Simulation summary

Ir1 K1 S2 in P-3m1, No. 164; MS1; hole mass (harmonic mean over directions) 0.961 m_e
ordered Cs1.5K0.5Se in P-4m2, No. 115; DFT (PBEsol); hole mass (harmonic mean over directions) 1.828 m_e; shear modulus (Hill average) 5.37 GPa; Young's modulus (Hill average) 14.33 GPa; elastic constant C11 21.50 GPa; elastic constant C12 12.67 GPa